DFT results

Formula & Space group & System & Functional & Remark & Surface energy γ [J/m2] \\
\hline
SrLaTeSe (11$\bar{2}$0) & R3m, no. 160 & 4.4-Å-thick slab & r2SCAN & - & 0.71 \\
VRu3 & P63/mmc & (0001) surface, 6.3 Å film & HISS & doubtful: it includes the strain energy of another functional's geometry & 2.53 \\
InSnSb (11$\bar{2}$0) & P6$_3$mc, no. 186 & 4.2-Å-thick slab & LDA & doubtful: it includes the strain energy of another functional's geometry & 0.48 \\
MoPd$_4$ (10$\bar{1}$1) & R$\bar{3}$m, no. 166 & 4.7-Å-thick slab & HSE03 & doubtful: it includes the strain energy of another functional's geometry & 1.63 \\
RbHgF$_2$Br (010) & P2$_1$/m, no. 11 & 4.8-Å-thick slab & r2SCAN+D3(BJ)-ATM & - & 0.22 \\
CsZnInP$_2$ (100) & C2/m, no. 12 & 13.3-Å-thick slab & HISS+SOC & doubtful: it includes the strain energy of another functional's geometry & 0.45 \\
Ta$_6$Al$_7$ (10$\bar{1}$1) & R$\bar{3}$m, no. 166 & 8.7-Å-thick slab & PET-OMat-S (machine-learned potential) & - & 1.91 \\
Ca$_2$YGa$_6$ (10$\bar{1}$0) & P6/mmm, no. 191 & 6.3-Å-thick slab & LDA & - & 1.19 \\
HfMoN & P4/nmm & (110) surface, 9.0 Å film & r2SCAN+rVV10+SOC & - & 2.47 \\
Sc$_4$Au$_3$Ge (10$\bar{1}$0) & R$\bar{3}$m, no. 166 & 4.1-Å-thick slab & r2SCAN+SOC & doubtful: it includes the strain energy of another functional's geometry & 1.29 \\
RuAl$_8$ (101) & I4/mmm, no. 139 & 14.2-Å-thick slab & r2SCAN & - & 1.19 \\
CsPbAs (010) & R3m, no. 160 & 10.9-Å-thick slab & HSE06 & - & 0.29 \\
Sc$_5$ZrRh$_6$ (010) & Cmmm, no. 65 & 20.2-Å-thick slab & r2SCAN+rVV10 & - & 1.92 \\
ScCuOS & R-3m & (11-20) surface, 5.4 Å film & PBEsol & - & 0.97 \\
AgBi3O4Br2 & Amm2 & (110) surface, 5.9 Å film & SevenNet-0 (machine-learned potential) & - & 0.40 \\
ScPd$_4$Au$_3$ (100) & I4/mmm, no. 139 & 10.2-Å-thick slab & SevenNet-0 (machine-learned potential) & - & 1.23 \\
Nb2Sn & I4/mmm & (001) surface, 4.5 Å film & HISS & doubtful: it includes the strain energy of another functional's geometry & 2.95 \\
CaIrGa4 & Pmma & (001) surface, 13.8 Å film & HISS & doubtful: it includes the strain energy of another functional's geometry & 1.14 \\
ordered In$_{0.75}$Al$_{0.25}$Sb (11$\bar{2}$0) & P3m1, no. 156 & 11.3-Å-thick slab & HSE06 & - & 0.37 \\
ordered RbCl$_{0.8}$I$_{0.2}$ (100) & C2/m, no. 12 & 13.6-Å-thick slab & PET-OMat-S (machine-learned potential) & - & 0.20 \\
Cs$_2$NaMnH$_6$ (11$\bar{2}$0) & P$\bar{3}$m1, no. 164 & 6.2-Å-thick slab & r2SCAN+rVV10 & - & 0.30 \\
NaCd$_2$InS$_4$ (100) & I$\bar{4}$2m, no. 121 & 15.1-Å-thick slab & PET-OMAD-S (machine-learned potential) & - & 0.56 \\
AgCd$_2$AlS$_4$ (100) & I$\bar{4}$2m, no. 121 & 11.5-Å-thick slab & HSE03 & doubtful: it includes the strain energy of another functional's geometry & 0.63 \\
ordered LaGa$_{0.8}$Al$_{0.2}$ (101) & P4/mmm, no. 123 & 10.9-Å-thick slab & r2SCAN+SOC & doubtful: it includes the strain energy of another functional's geometry & 1.13 \\
AuCuSnBi (11$\bar{2}$0) & P3m1, no. 156 & 6.5-Å-thick slab & PBEsol & - & 0.74 \\
ordered Ga$_{0.4}$Al$_{0.6}$P (100) & C2, no. 5 & 17.3-Å-thick slab & HSE06 & - & 1.65 \\
Zr$_2$AuZn (110) & P4/mmm, no. 123 & 4.4-Å-thick slab & r2SCAN & - & 1.60 \\
In$_2$BiTe (001) & Cmcm, no. 63 & 15.3-Å-thick slab & LDA & doubtful: it includes the strain energy of another functional's geometry & 0.34 \\
Cu$_2$SnTe$_3$ (010) & Imm2, no. 44 & 6.4-Å-thick slab & LDA & doubtful: it includes the strain energy of another functional's geometry & 0.44 \\
Ba4LaO5 & I4 & (100) surface, 4.3 Å film & WC & doubtful: it includes the strain energy of another functional's geometry & 0.79 \\
MgZn2O3 & C2221 & (110) surface, 12.9 Å film & r2SCAN & - & 1.94 \\
Ta$_8$Ir (110) & I4/mmm, no. 139 & 20.5-Å-thick slab & PBEsol & - & 2.92 \\